Formula & Space group & Functional & Result \\
\hline
TaCu$_3$Te$_3$Se & No. 160 & r²SCAN + spin-orbit coupling & valence spin splitting 6 meV; valence spin splitting coefficient α 0.26 eV Å; conduction spin splitting 49 meV; conduction spin splitting coefficient α 0.51 eV Å \\
GaRu$_4$Mn$_3$ & No. 47 & DFT (r2SCAN) & field gradient Vzz (Ga) -2.32 ×10²¹ V/m²; field gradient's asymmetry (Ga) 0.90; quadrupole coupling size (Ga) 9.57 MHz; highest NQR line (Ga) 5.39 MHz \\
RhHgRbCl$_6$ & No. 149 & r²SCAN+rVV10 & distance to the next valence band 0.01 eV \\
Ba2IrGa & R3m & r²SCAN+rVV10 & electrons per atom (filled shells, Ga 4p) 2.5; band centre from the Fermi level (filled shells, Ga 4p) -2.66 eV \\
Ag5SnSe5 & C2/m & DFT (r2SCAN) & unscreened plasma energy of free electrons 3.39 eV; least unscreened plasma energy over polarisations 2.28 eV; lowest plasmon 15.22 eV; sunlight absorbed by an opaque piece 60 %; daylight through a 10 nm film 50 %; width of hyperbolic range 0.00 eV \\
NbCu$_2$SmSr$_2$O$_8$ & No. 140 & r²SCAN+U & electrons per atom (filled shells, Sm 5d) 1.3; band centre from the valence band top (filled shells, Sm 5d) -3.21 eV; electrons per atom (filled shells, Cu 3d) 9.2; band centre from the valence band top (filled shells, Cu 3d) -3.63 eV; electrons per atom (filled shells, Nb 4d) 2.5; band centre from the valence band top (filled shells, Nb 4d) -4.48 eV \\
Au$_4$CuMg$_5$ & No. 123 & DFT (r2SCAN) & width of hyperbolic range 0.00 eV; mean interband ε2 from 800 to 2500 nm 25 \\
Sr2CuRuO6 & I4/m & r²SCAN+U & states at the Fermi level 0.48 per eV per atom \\